ωB97M-V//ωB97X-D3(BJ) gives the reactant complex of the gas-phase ligand exchange Si(CH3)3(N(CH3)2) + BH3 → SiH(CH3)2(N(CH3)2) + BH2CH3 (singlet spin state) (remark: not checked against measurements) an enthalpy relative to the separated reactants at 298 K of -141.7 kJ/mol.